DFT results

According to PBE+D3(BJ), trigonal Sn3S5Se (P3m1, #156) (remark: doubtful) has a lattice constant c of 17.51 Å.

Experiment gives Se (P3121) a = 4.366, c = 4.954 Å (hexagonal A8) and a density of 4.79 g/cm³ (α, blue, hexagonal, 293 K). At the r2SCAN+D3(BJ) level, t-selenium shows a lattice constant c of 5.022 Å, a density of 4.857 g/cm³, a mean distance to the nearest neighbour of 2.384 Å, a shortest distance from Se to its first shell of neighbours of 2.384 Å and a longest distance from Se to its first shell of neighbours of 2.384 Å.

At the DFT-PBE level, rhombohedral ordered Sn0.5Ge0.5N (R3m, #160) (remark: doubtful) shows a lattice constant c of 24.22 Å.

At the DFT-PBEsol level, trigonal Ba2SrSi6 (P-3m1, #164) (ε_biax = +0.75% in the (10-10) plane) shows a lattice constant c of 15.55 Å, a density of 4.037 g/cm³, a mean distance to the nearest neighbour of 2.688 Å, a shortest distance from Sr to its first shell of neighbours of 3.155 Å, a longest distance from Sr to its first shell of neighbours of 3.160 Å and a strain normal to the (10-10) plane of -0.506 %.